Q: What does PBE give for rhombohedral ordered GaAl0.5In0.5O3 (space group R3, #146) (remark: doubtful: it includes the strain energy of another functional's geometry)?
A: The formation energy per atom is -1.96 eV per atom.